First-principles data

| Crystal | Method | Remark | Result |
|---|---|---|---|
| single Zn atom adsorbed on monolayer 1T-ZrS2 | PBEsol | the same calculation in r2SCAN+rVV10 missed its lab check on barriers | lowest-barrier direction's hop activation energy 0.507 eV |
| single indium atom on the (100) face of silver | PBEsol | the same calculation in r2SCAN+rVV10 missed its lab check on barriers | lowest-barrier direction's hop activation energy 0.353 eV; adatom–substrate atom exchange barrier 0.633 eV |
| a single Ru adatom on Au(111) under 3% of biaxial tension | RPBE | not checked against measurements; the adatom is metastable, as it's lower once it enters or rearranges the surface | lowest-barrier direction's hop activation energy 0.076 eV |
| single antimony atom on the (111) face of platinum | PBEsol | the same calculation in r2SCAN+rVV10 missed its lab check on barriers | lowest-barrier direction's hop activation energy 0.268 eV |
| single lead adatom on the chlorine-terminated (111) surface of silicon (one chlorine atom per top-layer atom) | rev-vdW-DF2 | the same calculation in r2SCAN+rVV10 missed its lab check on barriers | lowest-barrier direction's hop activation energy 0.335 eV |
| a single Cu adatom on Mo(211) | r2SCAN+rVV10 | this method missed its lab check on barriers; the slab's magnetism may be an artefact | lowest-barrier direction's hop activation energy 0.349 eV; Ea for hopping along the second-fastest diffusion direction 1.128 eV; adatom–substrate atom exchange barrier 1.732 eV |
| single Co adatom on one layer of pseudomorphic Cu on Rh(111) | r2SCAN+rVV10 | not checked against measurements; the slab's magnetism may be an artefact; the added element's arrangement is assumed | lowest-barrier direction's hop activation energy 0.053 eV; adatom–substrate atom exchange barrier 0.515 eV |
| a single W adatom on Cu(111) with a quarter monolayer of N | r2SCAN+rVV10 | not checked against measurements; a lower route may have been missed; the adatom is metastable, as it's lower once it enters or rearranges the surface; it may sink or react before it hops; the added element's arrangement is assumed | lowest-barrier direction's hop activation energy 4.299 eV |
| a single Co adatom on monolayer WS2 under 3% of biaxial tension | rev-vdW-DF2 | the same calculation in r2SCAN+rVV10 missed its lab check on barriers | lowest-barrier direction's hop activation energy 0.791 eV |
| Ag monomer on bare TaC(100) | rev-vdW-DF2 | the same calculation in r2SCAN+rVV10 missed its lab check on barriers | lowest-barrier direction's hop activation energy 0.075 eV |
| single Cu adatom on Ta(110) with Cr in a quarter of its top layer | r2SCAN+rVV10 | not checked against measurements; the added element's arrangement is assumed | lowest-barrier direction's hop activation energy 0.492 eV |
| isolated Nb atom on a single MoSe2 layer | PBEsol | the same calculation in r2SCAN+rVV10 missed its lab check on barriers; a closer site of lower spin may have been missed | lowest-barrier direction's hop activation energy 0.757 eV |
| single Sb atom adsorbed on monolayer 1T-PtSe2 | HSE06//r2SCAN+rVV10 | the same calculation in r2SCAN+rVV10 missed its lab check on barriers | lowest-barrier direction's hop activation energy 0.899 eV |
| C monomer on bare InAs(110) | HSE06//r2SCAN+rVV10 | the same calculation in r2SCAN+rVV10 missed its lab check on barriers; the adatom is metastable, as it's lower once it enters or rearranges the surface; it may sink or react before it hops; assumes that the spin changes freely along the path | lowest-barrier direction's hop activation energy 1.037 eV; Ea for hopping along the second-fastest diffusion direction 1.652 eV |
| single Mg adatom on 4H-SiC(0001), with one H on each top Si atom | rev-vdW-DF2 | the same calculation in r2SCAN+rVV10 missed its lab check on barriers; a barrier under about 0.01 eV isn't resolved | lowest-barrier direction's hop activation energy 0.007 eV |
| single Co adatom, θ-TaN(0001) with full NH coverage in place of the next N | rev-vdW-DF2 | the same calculation in r2SCAN+rVV10 missed its lab check on barriers; an idealized termination | lowest-barrier direction's hop activation energy 1.062 eV |
| a single Al adatom on bare ZrN(100) | r2SCAN+rVV10 | this method missed its lab check on barriers; the program warned about an electronic state | lowest-barrier direction's hop activation energy 1.295 eV |
| single Ag adatom on bare rutile TiO2(110) | PBEsol | the same calculation in r2SCAN+rVV10 missed its lab check on barriers; the search for paths was incomplete; a saddle lies slightly off the traced path; depends on the slab's thickness | lowest-barrier direction's hop activation energy 0.209 eV; Ea for hopping along the second-fastest diffusion direction 0.518 eV |
| a single W adatom on two layers of pseudomorphic Cu on Ru(0001) | PBEsol | not checked against measurements; the adatom is metastable, as it's lower once it enters or rearranges the surface; it's partly embedded in the top layer; functionals disagree on its spin; the added element's arrangement is assumed | lowest-barrier direction's hop activation energy 0.551 eV; adatom–substrate atom exchange barrier 0.138 eV |
| single Co adatom on monolayer h-BN under 1.5% of biaxial tension | PBEsol | the same calculation in r2SCAN+rVV10 missed its lab check on barriers; a closer site of lower spin may have been missed | lowest-barrier direction's hop activation energy 0.281 eV |
| single nitrogen atom on the (110) face of aluminum | PBEsol | the same calculation in r2SCAN+rVV10 missed its lab check on barriers | lowest-barrier direction's hop activation energy 0.673 eV |
| single Hf atom adsorbed on monolayer 1T-SnS2 | rev-vdW-DF2 | the same calculation in r2SCAN+rVV10 missed its lab check on barriers | lowest-barrier direction's hop activation energy 0.832 eV |
| single nickel atom on the (110) face of niobium | r2SCAN+rVV10 | this method missed its lab check on barriers | lowest-barrier direction's hop activation energy 0.396 eV |
| one Pt adatom on TiN(111) fully covered with NH at the bulk-continuation N sites | r2SCAN+rVV10 | this method missed its lab check on barriers; a lower site may have been missed; the adatom is metastable, as it's lower once it enters or rearranges the surface; it has partly or wholly broken a bond of the surface; an idealized termination | lowest-barrier direction's hop activation energy 0.133 eV |
| single Ga atom adsorbed on the pristine β-Mo2N(001) surface | RPBE | the same calculation in r2SCAN+rVV10 missed its lab check on barriers | lowest-barrier direction's hop activation energy 0.663 eV |
| Bi monomer on bare RuAl(110) | rev-vdW-DF2 | the same calculation in r2SCAN+rVV10 missed its lab check on barriers | lowest-barrier direction's hop activation energy 0.526 eV |
| a single N adatom on bare InP(110) | r2SCAN+rVV10 | this method missed its lab check on barriers; the adatom is metastable, as it's lower once it enters or rearranges the surface; it may sink or react before it hops; a lower route may have been missed | lowest-barrier direction's hop activation energy 1.612 eV |
| single aluminum atom on the (0001) face of magnesium | RPBE | the same calculation in r2SCAN+rVV10 missed its lab check on barriers | lowest-barrier direction's hop activation energy 0.009 eV; adatom–substrate atom exchange barrier 0.463 eV |
| a single Zr adatom on Ti(0001) | r2SCAN+rVV10 | this method missed its lab check on barriers | lowest-barrier direction's hop activation energy 0.138 eV |
| Au monomer on bare RuO2(110) | RPBE | the same calculation in r2SCAN+rVV10 missed its lab check on barriers; the search for paths was incomplete; the slab's magnetism may be an artefact | lowest-barrier direction's hop activation energy 0.334 eV; Ea for hopping along the second-fastest diffusion direction 0.337 eV |
| Na monomer on bare GaN(10-10) | HSE06//r2SCAN+rVV10 | the same calculation in r2SCAN+rVV10 missed its lab check on barriers | lowest-barrier direction's hop activation energy 0.163 eV; Ea for hopping along the second-fastest diffusion direction 0.840 eV |
| a single Co adatom on Ir(111) under 3% of biaxial tension | PBEsol | not checked against measurements | lowest-barrier direction's hop activation energy 0.425 eV |